Simulation summary

At the rev-vdW-DF2 level, atomic O adsorbed on Ru(0001) precovered with 5.9 C2H5 per nm² (1.02 nm² cell) shows a net Bader charge on the adsorbate of -0.88 e, a work function change on adsorption of 0.09 eV and a highest harmonic wavenumber of the adsorbate of 488 cm-1.
At the r2SCAN+rVV10 level, CoCp2 adsorbed on dried amorphous SiO2, with strained, exposed Si and 1.4 free OH per nm² (coverage 0.69 per nm², intact) (remark: one small patch, and a learned potential made the glass; the surface is metastable, as it has a lower form) shows a net Bader charge on the adsorbate of 0.15 e, a vacuum level shift on adsorption of -1.49 eV and a magnitude of the adsorbate's Hirshfeld spin moment of 0.91 μB.